First-principles data

According to GGA-PBEsol, wurtzite-type GaN with calcium substituted on 4.17% and tin on 4.17% of the cation sites (stress-free, one quasi-random Ga44Ca2Sn2N48 cell, single domain) (remark: not checked against measurements) has a stiffness matrix element C11 of 316 GPa, a stiffness matrix element C12 of 124 GPa, a stiffness matrix element C13 of 96 GPa, a stiffness matrix element C33 of 340 GPa and a stiffness matrix element C44 of 83 GPa.

According to LDA, wurtzite GaN with Li on 8.33% of the cation sites and Zr on 16.7% of the cation sites (stress-free, one quasi-random Ga36Zr8Li4N48 cell, single domain) (remark: not checked against measurements) has a stiffness matrix element C11 of 279 GPa, a stiffness matrix element C12 of 129 GPa, a stiffness matrix element C13 of 108 GPa, a stiffness matrix element C33 of 243 GPa and a stiffness matrix element C44 of 73 GPa.

According to HSE, magnesium-doped Hf0.25Zr0.75O2 in the polar Pca2_1 phase, Mg on 3.12% of cation sites with compensating V_O on 1.56% of O sites (stress-free, one quasi-random Zr24Hf7MgO63 cell, single domain, axis 1 the long one and 3 along the polarization as counted from fluorite) (remark: not checked against measurements) has a stiffness matrix element C11 of 338 GPa, a stiffness matrix element C22 of 393 GPa, a stiffness matrix element C33 of 395 GPa, a stiffness matrix element C23 of 128 GPa, a stiffness matrix element C13 of 97 GPa and a stiffness matrix element C12 of 128 GPa.